We ran HSE06 on an iron interstitial in alpha-GaN (lowest-energy structure on the migration pathway) (remark: not checked against measurements) and found that its relaxation volume in charge state +2 with the Fermi level at the valence band maximum is 13.7 Å3 and its relaxation volume at charge +2, Fermi level at the bottom of the conduction band is 25.9 Å3.
We ran RPBE on substitutional antimony in Ag (space group #225) (remark: the same calculation in PBEsol missed its lab check) and found that its relaxation volume is 7.5 Å3, its dE_f/dε for biaxial strain in the (111) plane, tension positive is -40 meV/% and its strain coefficient of the formation energy for uniaxial stress along [100], tension positive is -6 meV/%.
When O trapped at a vacancy of Mo in Mo3Si (space group Pm-3n) (O next to 1 Si and 2 Mo) is calculated with r²SCAN (remark: rough, from a coarse k-mesh), the relaxation volume is -1.9 Å3.
We ran DD-r2SCAN on an indium atom occupying a zirconium lattice site in monoclinic ZrO2 (lowest-energy configuration for each charge state) (remark: not checked against measurements) and found that its relaxation volume in charge state -1 with the Fermi level at the valence band maximum is 3.4 Å3, its relaxation volume at charge -1, Fermi level at the bottom of the conduction band is 3.1 Å3, its gradient of formation energy against tensile biaxial strain, (001) plane, charge -1, p-type limit (EF at VBM) is -62 meV/% and its ∂E_form/∂ε for [100] uniaxial loading with free lateral relaxation, tensile strain positive, charge -1, Fermi energy at the VBM is -52 meV/%.
We ran r²SCAN on In on Si's site next to a vacancy of Si in diamond cubic Si (space group Fd-3m) (in the lowest form on its migration path) (remark: this method missed its lab check) and found that its relaxation volume in charge state 0 is -11.5 Å3.
When a vacancy of Al next to a vacancy of O in rhombohedral LaAlO3 (space group R-3c) (in its lowest form at each charge) is calculated with r²SCAN (remark: rough, as the host's stress is far from linear; not checked against measurements), the relaxation volume in charge state -2 with the Fermi level at the valence band maximum is 4.6 Å3 and the relaxation volume at charge -2, Fermi level at the bottom of the conduction band is 6.5 Å3.
When the complex formed by a silicon monovacancy and a hydrogen interstitial in HfSiO4 (space group #141) (lowest-energy configuration for each charge state) is calculated with HSE06 (remark: not checked against measurements), the relaxation volume in charge state -3 with the Fermi level at the valence band maximum is 9.8 Å3, the relaxation volume at charge -3, Fermi level at the bottom of the conduction band is -2.1 Å3, the gradient of formation energy against tensile biaxial strain, (001) plane, charge -3, p-type limit (EF at VBM) is -125 meV/%, the strain sensitivity of the defect formation energy under [100] uniaxial tensile stress, signed minimum over orientations (q = -3, Fermi level at VBM) is -69 meV/% and the max ∂E_form/∂ε for [100] uniaxial stress, tension positive, maximum taken over orientations, charge state q = -3, εF = VBM is -49 meV/%.
We ran HSE06 on C on Al's site next to F on O's site in α-Al2O3 (space group R-3c) (in its lowest form at each charge) (remark: not checked against measurements) and found that its relaxation volume in charge state 0 is 1.0 Å3, its formation energy sensitivity to equibiaxial tensile strain in the (001) plane for the defect with charge 0, ∂E_form/∂ε is 48 meV/%, its rate of change of the formation energy with uniaxial-stress tensile strain along [100], q = 0, lowest value over orientations is 8 meV/% and its maximum ∂E_form/∂ε over orientations, uniaxial tension along [100] with lateral relaxation, charge state 0 is 29 meV/%.
We ran HSE06 on Ti on Si's site in 3C-SiC (space group F-43m) (in its lowest form at each charge) (remark: not checked against measurements) and found that its relaxation volume in charge state 0 is 5.2 Å3, its formation energy sensitivity to equibiaxial tensile strain in the (001) plane for the defect with charge 0, ∂E_form/∂ε is -101 meV/% and its strain derivative of the defect formation energy under uniaxial tension along [110], charge state 0 is -53 meV/%.
We ran r²SCAN on Cl on Co's site in CoSi2 (space group Fm-3m) and found that its relaxation volume V_rel calculated with a supercell of 192 lattice sites is 15.9 Å3, its minimum interatomic distance between the defect atom and Si is 2.62 Å and its QTAIM charge of the Cl defect atom is -0.87 e.
We ran DD-r2SCAN on a native aluminum interstitial in 2H-AlN (lowest-energy configuration for each charge state) (remark: not checked against measurements) and found that its relaxation volume in charge state +1 with the Fermi level at the valence band maximum is 17.4 Å3, its relaxation volume at charge +1, Fermi level at the bottom of the conduction band is 24.4 Å3, its gradient of formation energy against tensile biaxial strain, (001) plane, charge +1, p-type limit (EF at VBM) is 6 meV/%, its strain sensitivity of the defect formation energy under [100] uniaxial tensile stress, signed minimum over orientations (q = +1, Fermi level at VBM) is -51 meV/% and its max ∂E_form/∂ε for [100] uniaxial stress, tension positive, maximum taken over orientations, charge state q = +1, εF = VBM is 29 meV/%.
When the complex formed by a titanium atom occupying a hafnium lattice site and a native oxygen interstitial in HfO2 (space group #29) (lowest-energy configuration for each charge state) is calculated with r²SCAN (remark: not checked against measurements), the relaxation volume in charge state +2 with the Fermi level at the valence band maximum is 3.0 Å3, the relaxation volume at charge +2, Fermi level at the bottom of the conduction band is 6.5 Å3, the gradient of formation energy against tensile biaxial strain, (001) plane, charge +2, p-type limit (EF at VBM) is -63 meV/% and the ∂E_form/∂ε for [100] uniaxial loading with free lateral relaxation, tensile strain positive, charge +2, Fermi energy at the VBM is -57 meV/%.